Calculations on Cs$_{2}$HPO$_{4}$·2H$_{2}$O in P2$_{1}$/c with r²SCAN yield an average on-site force constant of Cs of 36 N/m, an average on-site force constant of H of 242 N/m, an average on-site force constant of P of 1005 N/m and an average on-site force constant of O of 402 N/m. Calculations on Ba$_{2}$Mg$_{3}$H$_{10}$ in C2/m with r²SCAN yield an average on-site force constant of Ba of 81 N/m, an average on-site force constant of Mg of 120 N/m and an average on-site force constant of H of 53 N/m. Calculations on YRhF6 in R-3 with r²SCAN yield an average on-site force constant of Y of 256 N/m, an average on-site force constant of Rh of 607 N/m and an average on-site force constant of F of 137 N/m. With r²SCAN, we obtain for pyrite-type CdS$_{2}$ in Pa-3 an average on-site force constant of Cd of 68 N/m and an average on-site force constant of S of 141 N/m. Calculations on KMgP in P4/nmm with r²SCAN yield an average on-site force constant of K of 31 N/m, an average on-site force constant of Mg of 95 N/m and an average on-site force constant of P of 99 N/m. Calculations on Pb2As3O6Br in P21/m with r²SCAN yield an average on-site force constant of Pb of 91 N/m, an average on-site force constant of As of 377 N/m, an average on-site force constant of O of 203 N/m and an average on-site force constant of Br of 24 N/m. With r²SCAN, we obtain for Sm$_{3}$GaO$_{6}$ in Cmc2$_{1}$ an average on-site force constant of Sm of 234 N/m, an average on-site force constant of Ga of 355 N/m and an average on-site force constant of O of 180 N/m. Calculations on CdBr$_{2}$ (cadmium dibromide) in R-3m with r2SCAN+rVV10 yield an average on-site force constant of Cd of 75 N/m and an average on-site force constant of Br of 63 N/m. With r²SCAN, we obtain for ordered In$_{0.25}$Al$_{0.75}$N in Cm an average on-site force constant of In of 324 N/m, an average on-site force constant of Al of 310 N/m and an average on-site force constant of N of 307 N/m. Calculations on Rb$_{4}$La$_{3}$YS$_{8}$ in R-3m with r2SCAN+rVV10 yield an average on-site force constant of Rb of 36 N/m, an average on-site force constant of La of 131 N/m, an average on-site force constant of Y of 116 N/m and an average on-site force constant of S of 81 N/m. Calculations on V4MoS8 in P63/mmc with r²SCAN yield an average on-site force constant of V of 263 N/m, an average on-site force constant of Mo of 191 N/m and an average on-site force constant of S of 180 N/m. Calculations on MgPd$_{2}$ in Pnma with r²SCAN yield an average on-site force constant of Mg of 94 N/m and an average on-site force constant of Pd of 110 N/m.